First-principles data

crystal & symmetry & theory & result \\
\hline
Y3Rh2Sn3 & Cmcm & r²SCAN & density of states at the Fermi level with spin-orbit coupling 0.53 per eV per atom \\
Ni2Pt & Fmm2, orthorhombic & HSE & computed E_g 0.00 eV \\
Co3Ni & P63/mmc, hexagonal & r²SCAN & Bader volume averaged over Co sites 10.5 Å³; Bader volume averaged over Ni sites 10.9 Å³ \\
HfZrBiSb & P-3m1, trigonal & r2SCAN+rVV10 & imaginary part of the interband dielectric function at 0.5 eV 47; imaginary part of the interband dielectric function at 0.75 eV 39; imaginary part of the interband dielectric function at 1 eV 33; imaginary part of the interband dielectric function at 1.25 eV 25; imaginary part of the interband dielectric function at 1.5 eV 24; imaginary part of the interband dielectric function at 2 eV 15 \\
Tl2CuBrCl3 & Immm & r2SCAN+rVV10 & magnitude of m_s(Cu) with SOC 0.53 Bohr magnetons \\
Sr3Sc(BO3)3 & R-3, rhombohedral & r²SCAN & n(Sc 3d) per atom summed over filled states 1.2; occupied Sc 3d band center relative to the valence band maximum -3.08 eV; n(B 2p) per atom summed over filled states 1.0; occupied B 2p band center relative to the valence band maximum -4.07 eV; n(O 2p) per atom summed over filled states 5.1; occupied O 2p band center relative to the valence band maximum -2.36 eV \\
C14H15NO & Pc, monoclinic & r2SCAN+rVV10 & EFG V_zz (O) 14.3 ×10²¹ V/m²; EFG asymmetry (O) 0.71; O quadrupolar coupling constant C_Q (absolute value) 8.86 MHz; max. NQR freq. (O) 2.46 MHz; EFG V_zz (N) -7.68 ×10²¹ V/m²; EFG asymmetry (N) 0.29 \\
SrNiRhAs2 & P4/nmm, tetragonal & r²SCAN & Bader volume averaged over Sr sites 16.8 Å³; Bader volume averaged over Ni sites 13.8 Å³; Bader volume averaged over Rh sites 18.7 Å³; Bader volume averaged over As sites 19.6 Å³ \\